Simulation summary

We ran DFT (r2SCAN) on the (100) surface of BaYCoMnO5 [Pm] (ending in BaYO2 over CoMnO3 and, on the other side, ending in CoMnO3 over BaYO2) and found that its averaged surface energy E_surf is 1.23 J/m2 and its mean direction-averaged surface stress (tensile positive) is 2.6 N/m. We ran DFT (r2SCAN) on cubic perovskite LaTiO3 (310) (La (out of LaTiO) termination above 2 O and, on the other side, TiO (out of LaTiO) termination above 2 O) and found that its averaged surface energy E_surf is 1.34 J/m2 and its mean direction-averaged surface stress (tensile positive) is 1.7 N/m. We ran r2SCAN+U on Fe2TiO5 (001) [No. 15] (O termination above Ti and, on the other side, O termination above Fe) and found that its averaged surface energy E_surf is 1.37 J/m2 and its mean direction-averaged surface stress (tensile positive) is -0.1 N/m. When La8IrSe4S3 (0001) [No. 166] (a half-occupied layer of Se termination above 4 La) is calculated with r2SCAN+rVV10, the averaged surface energy E_surf is 1.30 J/m2 and the mean direction-averaged surface stress (tensile positive) is -0.1 N/m. We ran r2SCAN+rVV10 on Sr2In3Bi3 (001) [No. 47] (InBi termination above In and, on the other side, In termination above Sr) and found that its averaged surface energy E_surf is 0.75 J/m2 and its mean direction-averaged surface stress (tensile positive) is 0.5 N/m. When La4MgIr (100) [No. 216] (a half-occupied layer of Mg termination above La and, on the other side, a half-occupied layer of Mg termination above 2 Ir) is calculated with DFT (r2SCAN), the averaged surface energy E_surf is 0.92 J/m2 and the mean direction-averaged surface stress (tensile positive) is 0.4 N/m. When Cu3PSe3S (010) [No. 8] (a half-occupied layer of CuSe termination above CuSe and, on the other side, a half-occupied layer of CuSe termination above CuPSeS) is calculated with DFT (r2SCAN), the averaged surface energy E_surf is 0.40 J/m2 and the mean direction-averaged surface stress (tensile positive) is 0.8 N/m. When Cu2CdSnSe2S2 (010) [No. 42] (S termination above 2 Cu and, on the other side, CdSnSe2 termination above S) is calculated with DFT (r2SCAN), the averaged surface energy E_surf is 0.48 J/m2 and the mean direction-averaged surface stress (tensile positive) is 0.5 N/m. We ran DFT (r2SCAN) on Sc2Rh5ZnB2 (210) [No. 127] (Rh2B2 termination above Rh and, on the other side, Sc termination above Sc and Rh3Zn) and found that its averaged surface energy E_surf is 2.24 J/m2 and its mean direction-averaged surface stress (tensile positive) is 1.5 N/m. When Mg2FeIr5B2 (310) [No. 127] (Fe (out of Fe2Ir2B2) termination above Mg and, on the other side, FeIr2B2 (out of Fe2Ir2B2) termination above Mg) is calculated with DFT (r2SCAN), the averaged surface energy E_surf is 2.37 J/m2 and the mean direction-averaged surface stress (tensile positive) is 1.6 N/m. When C40 VSi2 (10-11) [No. 180] (Si termination above VSi and, on the other side, 2 Si termination above Si) is calculated with DFT (r2SCAN), the averaged surface energy E_surf is 2.30 J/m2 and the mean direction-averaged surface stress (tensile positive) is 1.9 N/m. We ran DFT (r2SCAN) on Nb3AsTe3 (11-20) [No. 176] (Te (out of NbTe2) termination above Nb and, on the other side, Te termination above Nb, NbTe (out of NbTe2) and NbTe2) and found that its averaged surface energy E_surf is 0.91 J/m2 and its mean direction-averaged surface stress (tensile positive) is 0.5 N/m.